Calculated properties

crystal, space group, case, theory, outer atoms move out from slab middle (B) [Å]
La3InB(111) surface, Pm-3m, "outermost layer half a layer of B, subsurface La3In", DFT-r2SCAN, -0.29